Formula	Symmetry	System	Method	Remark	Result
a-Al$_{2}$O$_{3}$-coated a-InGaZnO$_{4}$	-	Zn atom (bonded to 4 O at 1.96 to 2.07 Å; 2.4 Å from the defect's centre; 6.9 Å into the amorphous InGaZnO4 from the interface) at an O vacancy with added F (charge +1; 6.0 Å into the amorphous InGaZnO4 from the interface) in a stack	r²SCAN ΔSCF on HSE06 geometries	atoms' shifts narrowly missed their lab check; one small model of the interface; includes a wider rearrangement of the stack	defect-induced shift in the Zn 2p binding energy of the same atom 0.22 eV
bixbyite In$_{2}$O$_{3}$	-	complex of an In vacancy and a Ga-for-In substitution, 6-fold O-coordinated In site (mean distance 2.19 Å) and 6-fold O-coordinated In site (mean distance 2.19 Å), total magnetic moment 2 μB for q = +1 and 1 μB for q = 0	HSE06	the same atoms are lower as another defect; such values missed their lab check	lattice relaxation energy in charge state +1, starting from the relaxed structure of charge state 0 0.81 eV; S (q = +1, from the q = 0 geometry) 25; effective vibrational energy ħΩ of the charge +1 state along the +1/0 configuration coordinate 27 meV; lattice relaxation energy in charge state 0, starting from the relaxed structure of charge state +1 1.11 eV; S (q = 0, from the q = +1 geometry) 32; effective vibrational energy ħΩ of the charge 0 state along the +1/0 configuration coordinate 31 meV
non-crystalline In-Ga oxide of metal composition In:Ga = 1:2	-	Ga atom (bonded to 4 O; 3.72 Å from the defect) at an O vacancy (charge 0; the missing O was bonded to 2 In and 1 Ga; nearest metals Ga at 1.4 Å, In at 2.1 Å, In at 2.5 Å, Ga at 2.9 Å and Ga at 3.3 Å)	r²SCAN	such values missed their lab check; a learned potential made the glass	⁷¹Ga quadrupole coupling C_Q (eQV_zz/h) 9.8 MHz; η$_{Q}$ 0.67
($\bar{1}$11)-oriented monoclinic HfO$_{2}$ after surface hydroxylation (2.3 × 10¹⁴ terminal and 2.3 × 10¹⁴ bridging OH groups/cm²)	-	C atom (bonded to 3 H and C) of intact adsorbed HNEtMe, coverage = 0.76/nm2	r²SCAN+rVV10	-	internuclear distance of the carbon-hydrogen bond 1.09 Å; internuclear distance of the carbon-carbon bond 1.51 Å; height z (z = 0 at the top heavy atom of the adsorbate-free surface) 1.9 Å
gas-phase dissociative electron attachment e⁻ + Co(MeCp)(C4H6) → Co(C4H6) + MeCp⁻	-	ligand: butadiene	ωB97M-V//ωB97X-D3(BJ)	not checked against measurements; the double hybrid and the other functionals disagree; a ground state's spin is unsure	minimum energy thermochemically required for the reaction at 0 K 2.24 eV
Pt(111)/wz-Al$_{0.67}$Sc$_{0.33}$N(0001)/Pt(111) heterostructure under short-circuit conditions	-	8 cation planes thick, ordered alloy with zigzag chains of the rarer cation, fcc Pt strained to fit the film, single domain, with 1/3 F added for each outermost cation at its top interface, polarized toward the top interface	r²SCAN+rVV10	the same calculation in HSE06 missed its lab check	Φ$_{n}$ (P pointing away from the interface) 1.74 eV; φ$_{Bn}$ at the interface where P points from the film into the electrode 0.93 eV; hole Schottky barrier height with polarization pointing away from the interface 1.34 eV; Φ$_{p}$ (P pointing toward the interface) 2.15 eV
Al2SbAs	P-4m2	Sn on Al's site, an ordered alloy	DD-RSH-CAM	this method missed its lab check	maximum stable charge state, q$_{max}$ 1 e; minimum stable charge q$_{min}$ 0.00 e
N$_{2}$H$_{4}$* → NH$_{2}$NH* + H* on Ru(0001) precovered with 5.9 CH$_{3}$/nm²	-	A = 1.02 nm²	harmonic transition-state theory on RPBE//rev-vdW-DF2	-	decadic logarithm of the forward rate coefficient in s⁻¹ at 200 °C 6.9; decadic logarithm of the forward rate coefficient in s⁻¹ at 300 °C 8.0; decadic logarithm of the forward rate coefficient in s⁻¹ at 400 °C 8.9; log10 of the reverse rate constant in s⁻¹ at 300 °C, per site at unit coverages 1.9
the aqueous cleavage of the Si-C bond of Si(OH)2F-CH2SiH3 (a cluster model of SiC or SiCO) by OH⁻ with N(CH3)4⁺	-	3 further explicit waters, etchant at 1 mol/L, its parts already together, associative path	r²SCAN-D4/SMD//B3LYP-D4	this method missed its lab check	Gibbs free energy of the reactant complex relative to the separated reactants at 25 °C -29.4 kJ/mol; activation free energy from the separated reactants to the first transition state (Si–O bond formation) at 25 °C 23.5 kJ/mol; Gibbs free energy change for forming the intermediate adduct from the separated reactants at 25 °C -2.1 kJ/mol; ΔG(isolated reactants → transition state 2) for Si–C cleavage accompanied by H transfer at 25 °C 85.8 kJ/mol; Gibbs energy ΔG of the post-reactive complex relative to the reactants at infinite separation (25 °C) -104.1 kJ/mol
initially bare amorphous InGaZnO4, after replacing 6.0 O per nm² by 2 Cl each	-	removal of one surface atom as InCl3(g), 1.16 nm² cell	HSE06//r²SCAN+rVV10	not checked against measurements; a rebuilt layer, which a real surface needn't reach; an upper bound; one patch of a glass that a learned potential made	lowest removal energy found among the sites, with any ligands supplied by the surface 0.14 eV
bare Co(0001) surface	-	ordered monolayer of the thiol C11H25NS (R-SH → RS* + ½ H2, R = 11-aminoundecyl), 1-molecule cell, 4.76 molecules/nm²	BEEF-vdW on rev-vdW-DF2 geometries	this kind of calculation missed its lab check; such changes were mostly too negative	WF shift vs. uncoated substrate -1.65 eV
aqueous acid attack by H$_{3}$O⁺ on cluster-modeled HfO$_{2}$ (Hf(OH)$_{3}$-OHf(OH)$_{3}$) with hydrolytic Hf-O bond rupture	-	4 additional explicit water molecules, 1 M etchant, hydrolysis	LC-ωPBE-D3(BJ)/SMD//B3LYP-D4	this method missed its lab check; includes the metal's uptake of water; the metal may hold too few waters; forms with a further bridge, which can be much lower, were left out	Gibbs free energy of the reactant complex relative to the separated reactants at 25 °C -149.3 kJ/mol; relative Gibbs free energy of the Hf–O cleavage TS at 25 °C (separated reactants = 0) -89.7 kJ/mol; Gibbs energy ΔG of the post-reactive complex relative to the reactants at infinite separation (25 °C) -129.7 kJ/mol
SiO$_{2}$(101) (α-cristobalite, 4.9 single silanols/nm²)	-	band of the O-H stretch of hydrogen-bonded OH bonded to Ge (the higher in wavenumber of 2 such; one mode per cell) at the reacting site after the step Ge-O-H* + Hf(NMe2)4 → Ge-O-Hf(NMe2)3* + HNMe2 (earlier: GeCl4 binds at O-H and loses Cl as HCl, then H2O replaces the grafted group's Cl with OH, releasing HCl (three times)), simulation cell of 1.6 nm²	PBEsol	the product may have lower forms	average interatomic distance in the bonds that stretch 1.006 Å
cubic ordered Mg$_{0.75}$Cd$_{0.25}$Te	P$\bar{4}$3m, no. 215	Cu interstitial defect, alloy with ordered site occupancies	r²SCAN+rVV10	-	Bader charge on Cu for defect charge state q = +1 0.20 e; Bader charge on Cu for defect charge state q = -1 -0.42 e
h-BN-like ZnO with 41.7% Ca substitution on the cation sublattice, layers constrained to be planar	-	zero external stress, random alloy modelled by one Zn$_{28}$Ca$_{20}$O$_{48}$ SQS	r²SCAN	not checked against measurements	a-axis lattice parameter 3.647 Å; cell length c 4.636 Å
aqueous [Rh(SO4)(H2O)5]⁺	-	octahedral, singlet, ligand bound by 1 sulfuryl O; ligand, in any protonation state: sulfate	ωB97M-V/SMD//B3LYP-D4 with 12 explicit outer waters	-	total charge on the outer waters from IAO population analysis 0.63 e
dimerized (100) face of Si$_{0.5}$Ge$_{0.5}$, each dimer carrying OH on its silicon atom and H on its germanium atom, with the OH groups zigzagging from side to side along the row	-	N atom (in F2N; bonded to 2 F, and to Ge of the surface) of reacted NF3 (split into F2N (on Ge) and F (on Si)), coverage = 0.82/nm2	PBEsol ΔSCF on r²SCAN+rVV10 geometries	not checked against measurements; one random arrangement of the alloy; other products may be lower; less sure, as electrons probably drifted into a level that the hole pulls down	N 1s BE shift from N with 3 bonded F neighbors in NF$_{3}$ vapor -7.86 eV
oxygen vacancy with incorporated sulfur near the interface between amorphous HfO$_{2}$ and the amorphous InGaZnO$_{4}$ beneath it	-	0.0 angstroms inside the HfO$_{2}$ (amorphous) from interface 1	HISS	one site in one model; the glass itself may hold the carrier; the defect moves or rebonds away from this site; includes a wider rearrangement of the stack; the same calculation in HSE06 missed its lab check	E$_{t}$ − E$_{v}$ (+6/+4), a-InGaZnO$_{4}$ 2.78 eV; E$_{t}$ − E$_{v}$ (+6/0), a-InGaZnO$_{4}$ 2.77 eV
interstitial B at the metastable form of the coincidence interface of C54 TiSi2(001) with N-terminated wurtzite AlN(000-1)	-	most stable interstitial site, one solute atom per 0.79 nm², matched at 4:9 surface cells, rotated by 0.1°, AlN strained by 2.5% and 1.9%, with a the shortest axis and c the longest	r²SCAN	not checked against measurements; an idealized interface, with no sites tried inside the AlN; the clean interface may be only metastable	energy change on segregation from an interstitial site in bulk TiSi$_{2}$ (negative if energetically favourable) -1.11 eV
adsorbate-free GaAs(110)	-	reaction NH3(g) → NH2* + H* (dissociative adsorption; NH2 goes to the Ga atom and H to the As atom) at two bonded surface atoms (bare Ga and bare As), surface supercell of 1.35 nm²	r²SCAN+rVV10	not checked against measurements	binding energy before reaction (negative if bound) -1.34 eV; E$_{rxn}$ (product vs. separated reactants) -0.21 eV
As substituting for the Si atom at a dangling-bond site (three C back bonds) near the interface between SiO$_{2}$ and the polar faces of 4H-SiC	-	0.8 Å from the SiO$_{2}$/4H-SiC(0001) Si-face interface (interface 1), on the 4H-SiC side	HSE06	one site in one model	total spin magnetization in charge state 0 0.00 Bohr magnetons; nearest-neighbour distance of the As atom (As–C), q = 0 2.003 Å; net atomic charge on the As atom from IAO population analysis, charge state 0 0.58 e
Rh(CH$_{2}$CHCH$_{2}$)(CO)$_{2}$* → Rh(CH$_{2}$CHCH$_{2}$)(CO)* + CO* on Al(CH$_{3}$)-precovered (4.0 nm⁻²) Al/Rh-terminated RhAl(110)	-	A = 1.01 nm²	optB88-vdW//rev-vdW-DF2	this method puts whole depositions too far uphill; an adsorbed state may be short-lived	energy change of the surface reaction, each species adsorbed on its own -0.85 eV
orthorhombic ordered Mg$_{0.5}$Zn$_{0.5}$O	Pmc2$_{1}$, no. 26	In-for-Mg substitution, alloy with ordered site occupancies	DD-RSH-CAM	a lower state may be missing; a charge may not be stable; a further charge may be stable; this method missed its lab check	minimum stable charge q$_{min}$ -1 e
gaseous Mg(O2CH)2	-	name: bis(formato)magnesium	G0W0@ωB97X-D3(BJ)//ωB97X-D3(BJ)	not checked against measurements	binding energy of occupied level 2, counted from the highest, with levels of like energy grouped 12.4 eV; binding energy of occupied level 3, counted from the highest, with levels of like energy grouped 13.1 eV; binding energy of occupied level 4, counted from the highest, with levels of like energy grouped 15.8 eV; binding energy of occupied level 5, counted from the highest, with levels of like energy grouped 16.6 eV; binding energy of occupied level 6, counted from the highest, with levels of like energy grouped 17.5 eV; binding energy of occupied level 7, counted from the highest, with levels of like energy grouped 20.8 eV